Computed values

dissociation of adsorbed Ir(hfac)(CO)₂ into adsorbed Ir(CF₃C(O)CC(CF₃)O)(CO)₂ and adsorbed H on Ir(111) carrying 11.2 preadsorbed Al atoms per nm², 1.61 nm² cell, hfac: hexafluoroacetylacetonate
functional: optB88-vdW//rev-vdW-DF2
remark: the same calculation in rev-vdW-DF2 missed its lab check on clean surfaces' barriers; the surface itself rearranges; the layer rearranges into a higher form than its reference, and a lower one may exist; the search may have missed a lower arrangement of the layer; only an estimate, as no saddle converged; it binds differently on the clean surface; further bonds break past the saddle
E_TS(covered) − E_TS(clean), both relative to the gas phase: -1.95 eV

the reaction HCOOH* → HCO* + OH* on Ru(0001) precovered with 1.3 hfac per nm², 1.59 nm² cell, hfac: hexafluoroacetylacetonate
functional: r2SCAN+rVV10//rev-vdW-DF2
remark: the same calculation in rev-vdW-DF2 missed its lab check on clean surfaces' barriers; the clean surface's cell may differ in width
E_TS(covered) − E_TS(clean), both relative to the gas phase: -0.14 eV